Simulation summary

non-crystalline GeS2, reaction Ge-S + H2O → Ge-OH + H-S of one molecule with one Ge-S bond, in the product state after cleavage of one typical Ge–S bond (length 2.26 Å, Ge–S–Ge angle 82°, Ge center bound to 4 S, departing S to 2 Ge)
functional: r2SCAN+rVV10
remark: a learned potential made the glass
distance from the attacked Ge to the leaving S: 3.91 Å
distance from the attacked Ge to the molecule's O: 1.80 Å
distance from the molecule's O to the transferred H: 1.87 Å
distance from the leaving S to the transferred H: 1.36 Å